DFT results

HSE06+D3 run on InGa3Te3Se [P3m1, No. 156], +1.5% biaxial strain in the (0001) plane, other dimensions held finished: theoretical smallest direct gap = 1.036 eV, energy relative to the unstrained cell = 3.585 meV/atom, mean in-plane stress, positive in tension = 1.543 GPa
BEEF-vdW run on Cd2Zn2S3Se [Cmm2, No. 35], +3.6% uniaxial strain along [010], other dimensions held finished: theoretical smallest direct gap = 0.967 eV
HSE06 run on stannite Cu2HgSnSe4 finished: theoretical smallest direct gap = 0.308 eV [observed: band gap = 0.17 eV (stannite, 300 K, direct)]
rMGGAC run on CuAu-ordered AgInSe2 [P-4m2, No. 115] finished: theoretical smallest direct gap = 0.891 eV [observed: AgInSe2 (I-42d): band gap = 1.2 eV]
LDA run on NaLiBe2Bi2 [P-3m1, No. 164] finished: theoretical smallest direct gap = 0.495 eV
HSE06 run on RbLi2Bi [R-3m, No. 166] finished: theoretical smallest direct gap = 0.674 eV, hole mass (harmonic mean over directions) = 0.226 m_e
HSE06 run on AlBN2 [R3m, No. 160], +2% biaxial strain in the (0001) plane finished: theoretical smallest direct gap = 5.349 eV
r²SCAN run on TlSe-type KInS2 finished: theoretical smallest direct gap = 2.771 eV
HSE06 run on ZnTiN2 [I-42d], on the lattice of ZnHfN2 finished: theoretical smallest direct gap = 3.538 eV
rVV10 run on Pb3Zn2S5 [R3m] finished: theoretical smallest direct gap = 0.992 eV
HSE06 run on Sr2AuAs [R-3m, No. 166] finished: theoretical smallest direct gap = 0.903 eV, hole mass (harmonic mean over directions) = 0.277 m_e
PBEsol run on GaNbO4 [I-4, No. 82] finished: theoretical smallest direct gap = 5.121 eV
RS-DDH run on rutile SnO2 [P4_2/mnm, No. 136] finished: theoretical smallest direct gap = 3.212 eV [observed: band gap = 3.59 eV (rutile, direct forbidden)]
BLYP run on tetragonal YNbO4 [I41/a], +1.6% biaxial strain in the (001) plane finished: theoretical smallest direct gap = 3.931 eV [observed: unstrained YNbO4 (C2/c): band gap = 4.1 eV]
r²SCAN run on Mg4ZnCdAs4 [Cm, No. 8] finished: theoretical smallest direct gap = 1.161 eV
GW (G0W0 from r2SCAN) run on AlGeO3 [P-31m, No. 162], at 2.5 GPa finished: theoretical smallest direct gap = 6.448 eV